DFT results

PET-OMAD-S (machine-learned potential) predicts that P3PbSbSn2Zn [P1, no. 1] has a formation enthalpy of 0.05 eV per atom.

DFT-r2SCAN gives C4TaTi2W [Pmm2, no. 25] a cell volume per atom of 10.9 Å³/atom.

PET-OMat-S (machine-learned potential) gives Ag3Ba2P [Pmm2, no. 25] a formation enthalpy of -0.46 eV per atom.

DFT (LDA) gives KNaScTe4Y [P2/m, no. 10] (remark: doubtful) a conduction-band effective mass of 0.50 m_e.

DFT-PBEsol gives Ru5V2W [Fmm2, no. 42] (remark: without LO-TO splitting) an ω_max(Γ) of 291 1/cm.

PBEsol+U predicts that Ag6S2Se [I4/mmm] has a cell volume per atom of 19.5 Å³/atom.

r2SCAN+D4 predicts that In2GaAlP4 [Cm] has a cell volume per atom of 22.8 Å³/atom.

PET-OMat-S (machine-learned potential) predicts that V3WZr2 [R-3m, no. 166] has an elastic tensor component C44 of 18.83 GPa, a νH of 0.420, an isotropic aggregate VP of 4.443 km s⁻¹, a vt (polycrystal) of 1.652 km s⁻¹ and a ΘD (elastic) of 216.6 K.